Calculated properties

π-GdBO₃ (C2/c), temperature: 600 K / r²SCAN / lattice thermal conductivity along the a axis within a single 100 nm grain 2.5 W/mK / lattice thermal conductivity along the b axis within a single 100 nm grain 2.4 W/mK / κL along c in a single 100 nm grain 3.0 W/mK
HfP2S6 (Fdd2), electrons / HSE06 + SOC / 600 K Seebeck coefficient when doped to 1e+18 carriers per cubic centimeter -704 uV/K / 600 K Seebeck coefficient when doped to 1e+19 carriers per cubic centimeter -505 uV/K / 600 K Seebeck coefficient when doped to 1e+20 carriers per cubic centimeter -308 uV/K / 600 K Seebeck coefficient when doped to 1e+21 carriers per cubic centimeter -117 uV/K
Cd5SeS4 (R3m) / r2SCAN+rVV10 and r2SCAN / average LO phonon energy 34 meV
Ca₂BN₂H (Pnma), holes / HSE06 + SOC / 900 K Seebeck coefficient when doped to 1e+18 carriers per cubic centimeter 749 uV/K / 900 K Seebeck coefficient when doped to 1e+19 carriers per cubic centimeter 551 uV/K / 900 K Seebeck coefficient when doped to 1e+20 carriers per cubic centimeter 356 uV/K / 900 K Seebeck coefficient when doped to 1e+21 carriers per cubic centimeter 173 uV/K
BaSrCaSeO6 (F-43m), holes / r2SCAN + SOC / 600 K Seebeck coefficient when doped to 1e+18 carriers per cubic centimeter 825 uV/K / 600 K Seebeck coefficient when doped to 1e+19 carriers per cubic centimeter 627 uV/K / 600 K Seebeck coefficient when doped to 1e+20 carriers per cubic centimeter 428 uV/K / 600 K Seebeck coefficient when doped to 1e+21 carriers per cubic centimeter 232 uV/K
GaNi₂Zr₂Sb (I4̄2d), holes / r2SCAN + SOC (remark: The undoped crystal's own electrons and holes change the coefficient by 10 μV/K or more up to 10¹⁸ per cm³ at 600 K and up to 10²⁰ at 900 K, and the second set's often at heavier doping and lower temperature too. Those values, of which some even have their sign reversed, hang on the gap, and on giving electrons and holes the same relaxation time. HSE06 gives these bands a gap of 0.71 eV) / 600 K Seebeck coefficient when doped to 1e+18 carriers per cubic centimeter 380 uV/K / 600 K Seebeck coefficient when doped to 1e+19 carriers per cubic centimeter 568 uV/K / 600 K Seebeck coefficient when doped to 1e+20 carriers per cubic centimeter 377 uV/K / 600 K Seebeck coefficient when doped to 1e+21 carriers per cubic centimeter 186 uV/K
IrBiO₄ (P2₁/c) / r²SCAN / total DOS at the Fermi energy calculated with SOC 0.48 per eV per atom
HfSrO₃ (Cmcm), holes / HSE06 + SOC / largest ratio of power factor to scattering time at 300 K 19 ×10¹⁰ W/(m K² s) / largest ratio of power factor to scattering time at 600 K 44 ×10¹⁰ W/(m K² s) / largest ratio of power factor to scattering time at 900 K 54 ×10¹⁰ W/(m K² s)
Sr2ZnSbAs (Cmc21) / r2SCAN+rVV10 / spontaneous polarisation 31.5 μC/cm² / barrier height for polarisation switching, upper bound 59.5 meV/atom / polar double-well depth (upper bound) 46.1 meV/atom / ideal polarisation reversal field (upper limit) 31.8 MV/cm / E_nonpolar − E_polar 46.1 meV/atom
IrVGe (F4̄3m), temperature: 300 K / r²SCAN / upper cut-off frequency enclosing 50% of the integrated spectral thermal conductivity κ(ω) for 100 nm grains 97 1/cm / upper cut-off frequency enclosing 90% of the integrated spectral thermal conductivity κ(ω) for 100 nm grains 203 1/cm
CaCs₆S₄ (P6₃mc) / r2SCAN+rVV10 / highest lattice vibrational frequency 289 1/cm / ωLO,max at Γ 289 1/cm / phonon band centre 105 1/cm / Debye temperature θD from the average phonon frequency 202 K / largest gap in the phonon spectrum 55 1/cm / zero-point energy (ZPE) 19.6 meV/atom
AgZn2InTe4 (I-42m) / r2SCAN+rVV10 / mean on-site interatomic force constant (IFC) for Ag 58 N/m / mean on-site interatomic force constant (IFC) for Zn 79 N/m / mean on-site interatomic force constant (IFC) for In 121 N/m / mean on-site interatomic force constant (IFC) for Te 117 N/m